Computed values

NiInGe [F-43m] by r²SCAN -> formation energy -0.13 eV atom⁻¹
TaW [P4/nmm, #129] by r²SCAN -> perceptual lightness L* 78, CIELAB a* (+ red, − green) 1, CIELAB yellow-blue coordinate b* 2, CIE 1976 a,b chroma 2
Sr2Ag3Zn4Sn [P-4m2, #115] by r²SCAN -> shear modulus μ 14.7 GPa, Young's modulus 40.8 GPa, Poisson's ratio (μ) 0.38, crystallographic density Dx 6.60 g/cm3, B 57.1 GPa, universal elastic anisotropy (AU) 0.57
CaZr(BO3)2 [R-3, #148] by r²SCAN -> hydrostatic pressure coefficient of the energy gap 17.5 meV/GPa, calculated volumetric deformation potential of the energy gap -2.03 eV, calculated change in the smallest direct energy gap per unit volumetric strain -2.03 eV, B 116 GPa